DFT results

BiCrTe2 (R-3m)
functional: r2SCAN+rVV10
states at the Fermi level: 0.28 per eV per atom